First-principles data

Nb₁₂Se₃S [Fm3̄, No. 202]
functional: LDA
remark: doubtful: it includes the strain energy of another functional's geometry
E_form: -0.3 eV/atom

RuNb₅ [Cmmm, No. 65]
functional: PBEsol
E_form: -0.2 eV/atom